Zn,W-codoped polar orthorhombic ZrO2 (Pca2₁) with 3.12% Zn and 3.12% W on the cation sites, zero external stress, one special quasi-random Zr30ZnWO64 cell, domain-wall-free switching with interchange of the spacer and polar layers | r2SCAN+rVV10 (remark: not checked against measurements) | energy difference between the reversed and initial states at fixed dopant positions -1.3 meV per formula unit | Ps = ΔP/2 along the c axis 52.5 μC cm⁻²
amorphous In-Ga oxide (In:Ga = 1:5), O atom (bonded to 1 In and 2 Ga; 3.29 Å from the defect) at interstitial H (charge -1; as H on metal; nearest metals Ga at 1.6 Å, In at 2.1 Å, Ga at 3.0 Å, Ga at 3.0 Å and Ga at 3.3 Å) | r2SCAN meta-GGA (remark: not checked against measurements; a learned potential made the glass; usually not the lowest form at this charge; without the cell's charged background, about 0.2 eV higher per unit of positive charge; with the core hole its sign may differ) | O 1s binding energy shift in the initial-state approximation, relative to the O mean in the pristine film -0.28 eV | initial-state contribution to the O 1s binding energy shift, referenced to the same atom with no defect present -0.02 eV
bixbyite In2O3 (space group Ia-3), vanadium (V, which isn't a vacancy) on In's site, charge +1, spin 1/2, on the In site with 6 O at a mean 2.19 Å, about C2 symmetry, nucleus: V with 6 O at 1.88 to 2.19 Å, part of the defect and with the most spin | r2SCAN on HSE06 geometries (remark: not checked against measurements) | ⁵¹V quadrupolar coupling constant -4.20 MHz
N vacancy near the interface of SiO2 on Si3N4 (model 2), a-SiO2 side, 0.4 Å from interface 2, site with 3 Si nearest neighbors | TASK (remark: one site in one model; a metastable level in HSE06; the defect moves or rebonds away from this site; the same calculation in HSE06 missed its lab check) | thermodynamic charge-state transition energy (0/-1) measured from the valence band top of amorphous Si3N4 1.38 eV
substitutional Si on the W site in amorphous W64B20N16, mean of the per-site values | RPBE on r2SCAN geometries (remark: not checked against measurements; a learned potential made the glass; some hops differ from the host atom's; sites were chosen for an easy hop of the host's atom) | binding energy with an adjacent tungsten vacancy, positive when binding is favorable -0.08 eV | difference in vacancy-mediated diffusion activation energy from W self-diffusion, taken as barrier difference less vacancy binding energy -0.39 eV
Br elimination from adsorbed SiBrN(CH3)2 to adsorbed SiN(CH3)2 on Si-terminated ZrSi2(021) (lattice axes c < a < b) | RPBE//rev-vdW-DF2 (remark: the barrier may be too low, as DFT didn't follow the whole path) | barrier height from the adsorbed reactant to the transition state 0.14 eV
the reaction Co(CO)4* → Co(CO)3* + CO* on Al/Co-terminated CoAl(110) precovered with 17.6 Co per nm², 0.91 nm² cell | harmonic transition-state theory on r2SCAN+rVV10//rev-vdW-DF2 (remark: the same calculation in rev-vdW-DF2 missed its lab check on clean surfaces' barriers; the energy of spin polarization is rev-vdW-DF2's; an adsorbed state may be short-lived; it may split as it lands; the slab's lower magnetic state isn't used; may be too fast, as any rise to the separated fragments isn't counted; may be off by tenths of an eV, from the treatment of spin) | lg(k_fwd/s⁻¹) at 200 °C 11.2 | lg(k_fwd/s⁻¹) at 300 °C 11.5 | lg(k_fwd/s⁻¹) at 400 °C 11.8
In-Ga-O in the amorphous phase (In:Ga at. ratio 1:2), 24 In atoms, sample 6, generated by quenching, no defect introduced | r2SCAN with semicore states (remark: such values missed their lab check, which had only other elements; a learned potential made the glass) | mean absolute ¹¹⁵In quadrupolar coupling constant C_Q over all sites 227 MHz | ⟨abs(C_Q)⟩ of ¹¹⁵In over the 9 sites with 5 In–O bonds each 276 MHz | ⟨abs(C_Q)⟩ of ¹¹⁵In over the 14 sites with 6 In–O bonds each 208 MHz
short-circuited RuO2(100)/Hf0.5Zr0.5O2(001)/RuO2(100) capacitor with a polar Pca2_1 film and O-terminated electrodes, 8 cation planes thick, ordered alloy, rutile RuO2 strained to fit the film, abrupt single-domain model, polarization counted from cubic fluorite, with 1/2 O removed and 1/2 F added for each outermost cation at its top interface, polarized toward the top interface, at the interface that the polarization points away from | r2SCAN+rVV10 (remark: not checked against measurements; an electrode reconstructed; the film reconstructed here) | interfacial O–Ru contact density (O in the film, Ru in the electrode) 7.6 per nm² | shortest distance from a film oxygen atom to an electrode ruthenium atom 1.82 Å | mean contact distance d(O_film–Ru_electrode) 1.92 Å | interfacial Hf–O contact density (Hf in the film, O in the electrode) 6.3 per nm² | shortest distance from a film hafnium atom to an electrode oxygen atom 2.11 Å | mean contact distance d(Hf_film–O_electrode) 2.35 Å
rutile SnO2(110) fluorinated to a coverage of 9.3 F atoms/nm², ligand transfer F* + Hacac → acac* + HF, which hands acac to a top Sn atom (originally bonded to 5 O and 1 F), A = 1.29 nm² per surface cell | HSE06-D3(BJ)//r2SCAN+rVV10 (remark: not checked against measurements; its electronic state is in doubt; sensitive to the slab's thickness) | adsorption energy before reaction (negative if bound) -0.68 eV
bare Al(111), ordered monolayer of the phosphonic acid C18H39O3P (R-PO(OH)2 → RPO3* + H2, R = octadecyl), 4.84 molecules per nm², 1 per cell | rev-vdW-DF2 (remark: the molecules pull a cation off the surface, and may etch it) | number of gauche defects in the chains 0 per cell | avg. no. of bonds to substrate 3 per molecule | average O(molecule)–Al(surface) bond distance 1.80 Å
HfSiO4 (space group I4_1/amd), titanium on the hafnium site (TiHf), charge -2, spin 1, about Cs symmetry, nucleus: Si with 4 O at 1.60 to 1.63 Å, 3.53 Å from the atom with the most spin | r2SCAN on HSE06 geometries | atomic spin population (Voronoi partitioning) 0.006 electrons
heavily B-doped Si3Ge (P-4m2) with 1.04% substitution on the Si sublattice (3.8×10²⁰ cm⁻³), ordered alloy, periodic neutral doping, site next to 4 Si atoms, host r2SCAN lattice (no dopant-induced strain), site symmetry -42m, without spin-orbit coupling | HSE06 on r2SCAN geometries (remark: not checked against measurements; another form is close in energy, and other methods may prefer it) | valence band maximum relative to the Fermi level 0.185 eV | E_CBM − EF 1.040 eV
CaF2(111), reaction Ca* + F* + Ga(NMe2)3(g) → Ca(NMe2)* + GaF(NMe2)2(g) at a top Ca atom (originally bonded to 7 F), 1.52 nm² cell | ωB97M-V//r2SCAN+rVV10 (remark: not checked against measurements) | ligand-uptake reaction energy 1.52 eV
Ru(0001), with a quarter layer of O in hcp hollows (2×2), band of the symmetric Ti-O stretch of O bonded to three Ru and Ti (mixed with the Ru-O stretch of O bonded to three Ru and Ti; one mode per cell) at the reacting site after the step TiCl4 → TiCl3* + Cl*, 1.0 nm² cell | r2SCAN+rVV10 (remark: not checked against measurements; the product may have lower forms) | IIR per cell (E ⊥ surface) 70 km/mol
bare (100) face of Si0.5Ge0.5 reconstructed into a p(2×2) pattern of tilted dimers, one impact of a neutral 50 eV Ar atom, incident at 30° from the normal, on a line that passes 1.60 Å from Ge 1.5 Å below the top and 0.75 Å from Ge 2.9 Å below the top, slab at 0 K, at the moment of the greatest force on the projectile | RPBE on r2SCAN geometries (remark: not checked against measurements; one trajectory, not a mean) | potential energy change ΔE_pot from the resting slab and far-off projectile 26.58 eV